{"compound": "rhombohedral Ba3W2O9", "space_group": "R-3c", "system": "Ba-site Pm", "method": "r²SCAN with HSE06 band edges", "remark": "4f levels left out", "transition level ε(1+/0) measured from the VBM [eV]": 3.81, "transition level ε(1+/0) measured down from the CBM [eV]": 1.20}
{"compound": "tetragonal CaMoO4 (101)", "space_group": "I41/amd", "system": "O-terminated, with Mo, O and 2 O beneath", "method": "r2SCAN meta-GGA", "surface formation energy [J m-2]": 0.7}
{"compound": "SiC", "system": "Sb migration by the vacancy mechanism, 3C, on Si's site, paired with a vacancy of Si, charge +1, unpaired electrons: 2", "method": "r2SCAN meta-GGA", "remark": "this method missed its lab check", "migration barrier in all three dimensions [eV]": 5.91}
{"compound": "monoclinic ZrO2", "system": "O-site N complexed with O-site C", "method": "HSE06 hybrid DFT", "remark": "a level of C_O–N_O may be missing", "pair binding energy (energy released on pairing) for Fermi level in the middle of the gap [eV]": 2.98, "pair binding energy (energy released on pairing) for Fermi level at the conduction band minimum [eV]": -0.40, "pair binding energy (energy released on pairing) for neutral pair from neutral constituents [eV]": 3.03}